Simulation summary

- Zr₆SiB₁₁ (space group P-62m, hexagonal), (0001) slab: DFT-r2SCAN surface energy 2.95 J/m2
- CaPb₃Te₄ (space group Pm-3m, cubic), (310) slab: r2SCAN+rVV10 surface energy 0.45 J/m2
- SiC (space group R-3m), (0001) surface: DFT-r2SCAN surface energy 3.35 J/m2 [observed: SiC (hexagonal, P63mc): mean surface energy 3 J/m²]
- Mg₃As₂I₁₂ (space group P-3, trigonal), (10-13) slab: DFT-r2SCAN surface energy 0.09 J/m2
- 2H-zinc selenide, (11-20) slab: DFT-r2SCAN surface energy 0.37 J/m2 [observed: ZnSe (F-43m): surface energy 0.6 J/m² ((110) face, fracture energy, fracture experiments)]
- Ca₂PtInGaAs₃ (space group P-6m2, hexagonal), (20-21) slab: r2SCAN+rVV10 surface energy 1.05 J/m2
- Ca₆FeN₅ (space group C2, monoclinic), (011) slab: DFT-r2SCAN (remark: may be polar) surface energy 0.70 J/m2
- strontium zinc oxide (space group Pnma, orthorhombic), (012) slab: r2SCAN+rVV10 surface energy 1.30 J/m2
- RhIr3O8 (space group Cmmm), (010) surface: DFT-r2SCAN surface energy 1.83 J/m2
- LiIn₃AlAs₃Se₂ (space group Imm2, orthorhombic), (101) slab: r2SCAN+rVV10 surface energy 0.74 J/m2
- KNa3InGa3BiSb15 (space group Pm), (10-1) surface: r2SCAN+rVV10 (remark: may be polar) surface energy 0.57 J/m2
- DyNi3Al9 (space group R32), (10-10) surface, no spin: DFT-r2SCAN surface energy 1.63 J/m2
- MgAl₄Te₇ (space group C2, monoclinic), (110) slab: DFT-r2SCAN surface energy 0.39 J/m2
- indium monotelluride (space group Fm-3m, cubic), (100) slab: r2SCAN+rVV10 surface energy 0.38 J/m2
- chalcopyrite ZnSiSb₂, (101) slab: DFT-r2SCAN (remark: may be polar) surface energy 0.73 J/m2
- Li₂Ag₄Te₃ (space group P2₁/c, monoclinic), (100) slab: r2SCAN+D4 surface energy 0.39 J/m2
- Cu₃GeSe₄ (space group I-42m, tetragonal), (101) slab: DFT-r2SCAN surface energy 0.49 J/m2
- Cu₆Al₂Si (space group Immm, orthorhombic), (011) slab: DFT-r2SCAN surface energy 1.29 J/m2
- Ti₃O (space group R-3c, rhombohedral), (11-23) slab: DFT-r2SCAN surface energy 2.07 J/m2
- TlNbSe₃ (space group Cmc2₁, orthorhombic), (130) slab: r2SCAN+rVV10 (remark: perhaps lowered by a distortion) surface energy 0.26 J/m2
- CuBe₂BS₄ (space group Pmn2₁, orthorhombic), (110) slab: DFT-r2SCAN surface energy 0.55 J/m2
- CaLa₂Th(BO₃)₄ (space group P-1, triclinic), (010) slab: DFT-r2SCAN surface energy 0.88 J/m2
- InGaTeSe (space group R3m), (01-18) surface: DFT-r2SCAN (remark: perhaps lowered by a distortion) surface energy 0.40 J/m2
- AlTiSbO₆ (space group P4₂nm, tetragonal), (110) slab: DFT-r2SCAN surface energy 1.11 J/m2